r2SCAN predicts that the 193Ir Mössbauer spectrum of CrMnIr2 (space group P4/mmm) has a quadrupole splitting ΔE$_Q$ of Ir of 1.32 mm/s, a V$_{zz}$(Ir) of 8.47 ×10²¹ V/m² and an Ir-site field-gradient asymmetry parameter of 0.24. r2SCAN+rVV10 predicts that ZnInAlTeSe3 (space group P1) has a u$_{rms}$(Se) along a at 298 K of 0.107 Å, a root-mean-square displacement of selenium atoms along b at 298 K of 0.107 Å and an rms displacement of Se along c at 298 K of 0.105 Å. r2SCAN with HSE06 band edges predicts that a vacant Cs site in Cs$_2$I$_4$O$_{11}$ (space group P2$_1$/c) (atomic position 4e: 0.12, 0.25, 0.06) has a number of unpaired electrons in the 0 charge state of 1. r2SCAN+rVV10 gives the 197Au Mössbauer spectrum of Ag$_2$PbAuBr$_8$ (space group P2/m) a quadrupole splitting ΔE$_Q$ of Au of -1.68 mm/s, a V$_{zz}$(Au) of -15.6 ×10²¹ V/m² and an Au-site field-gradient asymmetry parameter of 0.31. r2SCAN predicts that TiIr$_4$Zn$_3$ (space group I4/mmm) has an abs(C$_Q$) for Ir of 48.8 MHz and a highest ν$_{NQR}$(Ir) of 24.7 MHz. r2SCAN with HSE06 band edges gives Gd at the Cu position in chalcopyrite copper aluminum disulfide a number of unpaired electrons outside 4f shells in charge state +1 of 1. r2SCAN+rVV10 gives orthorhombic Cu$_3$Sn(100)/SiO$_2$(100) (I$\bar{4}$2d) an interface dipole of -0.33 eV. r2SCAN gives HgAu2F8 (space group P4/mcc) a V$_{zz}$(Hg) of 3.95 ×10²¹ V/m², a Hg-site field-gradient asymmetry parameter of 0.00, an abs(C$_Q$) for Hg of 36.9 MHz, a highest ν$_{NQR}$(Hg) of 18.5 MHz, a V$_{zz}$(Au) of -22.2 ×10²¹ V/m² and an Au-site field-gradient asymmetry parameter of 0.14. r2SCAN gives CePaN2Se (space group Cm) a ΔH$_f$ of -2.1 eV per atom. r2SCAN with spin–orbit coupling gives holes in CsDyS2 (space group R-3m) a maximum power factor divided by relaxation time at 300 K with a Seebeck coefficient magnitude of at least 100 μV/K of 7.7 ×10¹⁰ W/(m K² s). r2SCAN with spin–orbit coupling gives CrMoO$_4$F (space group P4/nmm) a magnetic anisotropy energy density of -0.054 MJ/m³ and an E$_{MCA}$ of -0.031 meV per magnetic atom. r2SCAN+rVV10 with HSE06 band edges gives Cmc21 K2Se3(110) on Fm-3m PbSe(111) (remark: this method missed its lab check) a CBO (K$_2$Se$_3$ relative to PbSe) of 0.41 eV.